Calculated properties

compound; case; theory; remark; result
Si4O5N2 on Si(001); "Si atom (bonded to 1 O at 1.64 Å and 3 Si at 2.30 to 2.38 Å; 3.7 Å from the defect's centre; 2.4 Å into the Si from the interface) at an N vacancy (charge +1; 1.0 Å into the amorphous Si4O5N2 from the interface) in a stack"; r²SCAN ΔSCF on HSE06 geometries; "atoms' shifts narrowly missed their lab check; one small model of the interface; atoms move off their sites; the frozen core made Si's shifts 12% too large in test molecules"; Si 2p binding energy shift with respect to the average in the interior of defect-free silicon 1.05 eV
sinoite (Si2N2O); C-C pair (C_N–C_N), charge 0, C1 symmetry; DFT (r2SCAN); -; "⟨d(C–Si)⟩ over 3 Si neighbors of one of the defect's two C atoms 1.806 Å; average C–Si distance over 3 neighbors for the second of the defect's two C atoms 1.812 Å; total spin moment m_spin 2 μ_B"
amorphous InGaZnO4 (cooled at 270 K/ps); "H atom (of a hydroxyl; nearest O at 0.974 and 2.02 Å; its O has Ga at 2.02 Å (which has 5 O), Zn at 2.07 Å (5 O), In at 2.23 Å (5 O)) at interstitial H (charge +1; as a hydroxyl; nearest metals Zn at 2.6 Å, Ga at 2.7 Å, In at 2.7 Å, Zn at 2.7 Å and Zn at 2.8 Å)"; DFT (r2SCAN); "such values missed their lab check, which had only other elements; a learned potential made the glass"; "electric quadrupole coupling constant C_Q of the ²H nucleus 0.271 MHz; EFG asymmetry parameter η 0.00"
aqueous [HfCl5(H2O)]⁻; octahedral, singlet; ωB97M-V/SMD//B3LYP-D4 with no outer waters; -; "min. Hf-Cl Wiberg bond order (WBO) 0.74; maximum Hf–Cl Wiberg bond index 0.88; WBI for the Hf–O_water bond 0.35"